Calculated properties

Task: estimate the DFT (PBEsol) result for the Mg₆SiSnGe(100) surface (Imm2) (6.9 Å thick film).
Answer: work function 4.17 eV

Q: What does DFT-LDA give for the MnP-type PtGe(010) surface (7.4 Å thick film)?
A: The work function is 4.93 eV.

Q: What does DFT-LDA give for a (110) surface slab of intermetallic RuTi (~9 Å thick, outermost Ru replaced by Rh)?
A: The work function is 4.75 eV.

Task: estimate the DFT (PBEsol) result for the D03 Fe₃Ni(110) surface (6.0 Å thick film).
Answer: work function 4.88 eV

Q: What does DFT (PBE) give for the (101) surface of barium copper arsenide BaCu₂As₂ (I4/mmm) (3.9 Å thick film)?
A: The work function is 4.33 eV.

Q: What does DFT (PBEsol) give for the intermetallic SnIn(010) surface (C2/m) (11.8 Å thick film)?
A: The work function is 3.89 eV.

Task: estimate the PW91 result for the intermetallic CoFe(010) surface (Cmmm) (4.0 Å thick film).
Answer: work function 3.59 eV

Task: estimate the DFT (PBE) result for a (110) film of NiAl (about 14 Å thick, with Ti for the outermost Al).
Answer: work function 4.11 eV

Q: What does DFT (PBE) give for the intermetallic TiTaRe₂(110) surface (Fm3̄m) (6.7 Å thick film)?
A: The work function is 4.74 eV.

Q: What does DFT (PBEsol) give for the (112̄0) surface of yttrium cobalt silver antimonide Y₂CoAgSb₂ (R3m) (6.8 Å thick film)?
A: The work function is 3.69 eV.

Q: What does DFT (PBEsol) give for the intermetallic HfWNi₄(100) surface (C2/m) (11.7 Å thick film)?
A: The work function is 4.98 eV.

Q: What does DFT (PBEsol) give for the intermetallic CrRuCuIn(110) surface (P4mm) (4.5 Å thick film) (remark: not the ground state; doubtful: the cells may differ in a second way, such as a distortion that only some of them made, so their differences needn't come from the stated change)?
A: The work function is 4.48 eV.